DFT results

With CCSD(T)//ωB97X-D3(BJ), we obtain for the gas-phase dissociative ionization e⁻ + CH2Br2 → CHBr2⁺ + H + 2 e⁻ a reaction threshold energy from thermochemistry at 0 K of 12.20 eV.
With ωB97M-V//ωB97X-D3(BJ), we obtain for the reaction Se(NH2)2(g) + e⁻ → Se(NH2)⁻(g) + NH2(g) (remark: not checked against measurements) a reaction threshold energy from thermochemistry at 0 K of 0.98 eV.
Calculations on e + TeBr → Te+ + Br- + e (ion-pair production, gas phase) with PBE0-D3(BJ)//ωB97X-D3(BJ) (remark: not checked against measurements) yield a reaction threshold energy from thermochemistry at 0 K of 8.06 eV.
With B2GP-PLYP-D3(BJ)//ωB97X-D3(BJ), we obtain for the O⁻ + SbCl2⁺ ion-pair channel of gas-phase SbOCl2 under electron impact (remark: not checked against measurements) a reaction threshold energy from thermochemistry at 0 K of 9.75 eV.
With PBE0-D3(BJ)//ωB97X-D3(BJ), we obtain for the gas-phase dissociative ionization e⁻ + GaH2(NH3) → GaH(NH3) + H⁺ + 2 e⁻ (remark: not checked against measurements) a reaction threshold energy from thermochemistry at 0 K of 15.60 eV.
With PBE0-D3(BJ)//ωB97X-D3(BJ), we obtain for the LaCl2(OH2)⁺ + Cl + 2e⁻ channel in electron ionization of gaseous LaCl3(OH2) (remark: not checked against measurements) a reaction threshold energy from thermochemistry at 0 K of 10.74 eV.
Calculations on the gas-phase ion-pair formation e⁻ + SnMe2(NMe2) → SnMe2⁺ + NMe2⁻ + e⁻ with PBE0-D3(BJ)//ωB97X-D3(BJ) (remark: not checked against measurements) yield a reaction threshold energy from thermochemistry at 0 K of 8.73 eV.
With B2GP-PLYP-D3(BJ)//ωB97X-D3(BJ), we obtain for the gas-phase dissociative electron attachment e⁻ + Re(O)Me → ReO⁻ + CH3 (remark: not checked against measurements) a reaction threshold energy from thermochemistry at 0 K of 1.89 eV.
Calculations on the electron-induced gas-phase heterolytic cleavage of AlCl2(OSiH3) to AlCl2⁻ and SiH3O⁺ with rearrangement of the cation with ωB97M-V//ωB97X-D3(BJ) (remark: not checked against measurements) yield a reaction threshold energy from thermochemistry at 0 K of 9.42 eV.
With ωB97M-V//ωB97X-D3(BJ), we obtain for the gas-phase dissociative electron attachment e⁻ + nBuNH2 → CH3CH2CH2CHNH2⁻ + H (parent molecule: butylamine) (remark: not checked against measurements) a reaction threshold energy from thermochemistry at 0 K of 4.19 eV.
With PBE0-D3(BJ)//ωB97X-D3(BJ), we obtain for the gas-phase ion-pair formation e⁻ + TiCp(NH2) → TiCp⁺ + NH2⁻ + e⁻ (remark: not checked against measurements) a reaction threshold energy from thermochemistry at 0 K of 9.10 eV.
Calculations on the gas-phase dissociative ionization e⁻ + TaH2Cl3 → TaHCl3⁺ + H + 2 e⁻ with ωB97M-V//ωB97X-D3(BJ) (remark: not checked against measurements) yield a reaction threshold energy from thermochemistry at 0 K of 9.92 eV.